We ran DFT-r2SCAN on monoclinic Y2PtZn in P21/m and found that its crystal density is 8.04 g cm⁻³, its energy above the convex hull of competing phases is -2 meV per atom, its crystal binding energy relative to isolated atoms is 4.73 eV atom⁻¹ and its Fermi-level density of states is 0.74 per eV per atom.